Computed values

compound & space group & case & method & remark & result \\
\hline
Rb$_{3}$PoH & R-3m & iodine substitutional on polonium (I$_\text{Po}$), 1 out of 7 & r2SCAN & doubtful: the k-mesh, or the interpolation on it, may be too coarse & unit-cell edge length a 8.079 Å; c-axis length 9.893 Å; average nearest-neighbor distance at the 12-coordinate dopant site 4.152 Å; lattice volume change on a per-atom basis 1.355 % \\
Cs2CrF6 & Fm-3m & - & r2SCAN & - & magnetic moment per atom 0.22 μB/atom \\
Sr$_{2}$Au$_{4}$ZnAl$_{3}$ & P-4m2 & silver substitutional on gold (Ag$_\text{Au}$) (site 2 of 3), with 25% silver & r2SCAN & - & electronic DOS in a window of about ±0.4 eV centered on the Fermi energy 0.476 states/eV per atom \\
NbNiSi$_{2}$(100) slab & P4/nmm & film thickness 8.9 Å & r2SCAN & - & electronic DOS in a window of about ±0.2 eV centered on the Fermi energy 0.604 states/eV per atom; DOS spin polarization near E$_{F}$ -1.24 %; largest single-site spin moment (m$_{max}$) 0.351 μB \\
ScCo$_{2}$ & P6$_{3}$/mmc & - & PBEsol+DMFT & - & maximum PM-phase persistent d-shell moment 0.366 μB; highest instantaneous on-site magnetic moment of the d electrons 1.497 μB; quasiparticle mass enhancement 1.640 \\
SrMo$_{8}$C$_{9}$ & R3m & dopants far apart & HSE12 & doubtful: it includes the strain energy of another functional's geometry & E$_{int}$ of the pair (< 0 for attraction) -0.969 eV \\
Ti$_{4}$AlSiC$_{2}$ & P-6m2 & - & PET-OMat-S (machine-learned potential) & - & polycrystalline shear modulus in the Voigt-Reuss-Hill approximation 113.0 GPa; VRH-averaged elastic modulus E 270.2 GPa; elastic constant C$_{11}$ 289.4 GPa; elastic constant C$_{12}$ 79.75 GPa; elastic constant C$_{13}$ 67.47 GPa; elastic constant C$_{33}$ 322.3 GPa \\
Sr$_{8}$RuIrO$_{12}$ & R-3 & - & BLYP & doubtful: it includes the strain energy of another functional's geometry & formation energy from the elements -2.44 eV/atom \\